First-principles data

Y(SeO4)F in C2/m, no. 12, paired F-on-O and O-on-F antisites, charge: 0
functional: DFT (r2SCAN)
energy to exchange two nearby atoms: 3.58 eV

Ti5VC6 in C2/m, no. 12, paired Ti-on-V and V-on-Ti antisites, charge: 0
functional: DFT (r2SCAN)
energy to exchange two nearby atoms: 0.03 eV

InBi (indium bismuthide) in P4/nmm, no. 129, paired Bi-on-In and In-on-Bi antisites, charge: 0
functional: r2SCAN+rVV10
energy to exchange two nearby atoms: 0.76 eV

TiTaC2 in R-3m, no. 166, paired Ta-on-Ti and Ti-on-Ta antisites, charge: 0
functional: DFT (r2SCAN)
energy to exchange two nearby atoms: -0.06 eV

pyrite-type manganese ditelluride, paired Mn-on-Te and Te-on-Mn antisites, charge: 0
functional: r2SCAN+rVV10
remark: ends as another defect, in which an exchanged atom lies far from the site that it was given
energy to exchange two nearby atoms: 3.98 eV

LiNbO3-type zinc metatitanate, paired Ti-on-Zn and Zn-on-Ti antisites, charge: 0
functional: DFT (r2SCAN)
energy to exchange two nearby atoms: 0.44 eV

Ag2ZnSiO4 in I-4, no. 82, paired Ag-on-Zn and Zn-on-Ag antisites, charge: 0
functional: DFT (r2SCAN)
energy to exchange two nearby atoms: 1.30 eV

LaCuOSe in P4/nmm, Cu and La on each other's sites, charge: 0
functional: DFT (r2SCAN)
energy to exchange two nearby atoms: 6.31 eV